Computed values

Task: estimate the r²SCAN result for VUC2 in #62.
Answer: mass per unit volume 10.93 g/cm³, formation energy with respect to competing phases -41 meV atom⁻¹, cohesive energy 6.82 eV/atom and total density of states (TDOS) at EF 0.79 per eV per atom

Task: estimate the r2SCAN+rVV10 result for VNi2Be3Si in P4/nmm.
Answer: mass per unit volume 5.35 g/cm³, formation energy with respect to competing phases 96 meV atom⁻¹, cohesive energy 4.81 eV/atom and total density of states (TDOS) at EF 0.35 per eV per atom

Q: What does r2SCAN+U+rVV10 give for MnNa2Br4 in #65?
A: The mass per unit volume is 3.60 g/cm³ and the formation energy with respect to competing phases is 10 meV atom⁻¹.

Q: What does r2SCAN+D4 give for C2H2NCl2 in #12?
A: The mass per unit volume is 1.86 g/cm³ and the formation energy with respect to competing phases is 321 meV atom⁻¹.